Calculated properties

[LDA] h-BN-like GaN with 16.7% Y substitution on the cation sublattice, layers constrained to be planar, in-plane lattice fixed to that of wurtzite (0001) at +2% biaxial strain, one Ga40Y8N48 special quasirandom structure (remark: not checked against measurements): energy relative to the wurtzite film = 351.6 meV per formula unit
[LC-ωPBE-D3(BJ)/SMD//B3LYP-D4 with no outer waters and a literature proton hydration energy] [MnCl2(H2O)4]⁺(aq)/[MnCl2(H2O)4](aq) half-cell (remark: the same calculation in ωB97M-V/SMD missed its lab check; the method's mean absolute error on like measurements is 0.44 V): standard reduction potential vs SHE = 1.57 V
[DD-r2SCAN + one-dimensional multiphonon theory with HSE06 coupling] beta-Si3N4, Re-on-Si substitution (ReSi), overall spin moment 0 μB when the defect charge is -1, 1 μB when it is -2, metastable arrangement when it is -2 (remark: one charge is never the lowest (negative U); from an extrapolated curve; such values missed their lab check badly, and real capture can be far faster): direct multiphonon capture cross-section at 300 K (electron capture at charge -1) = 1.9e-18 cm²
[r2SCAN+rVV10] pseudomorphic Ti/Ta(100), 1 atomic layer: work function = 3.36 eV, shortest distance from the first layer to substrate Ta = 2.77 Å, Bader charge per atom of the first layer = 0.61 e, magnitude of the top layer's Hirshfeld spin moment per atom = 0.00 μB, top layer's d-band centre relative to the Fermi level = 1.21 eV